First-principles data

## AuCu (Pmmn), (100) surface, 4.2 Å film
LDA results
remark: doubtful: it includes the strain energy of another functional's geometry
surface energy: 1.7 J/m2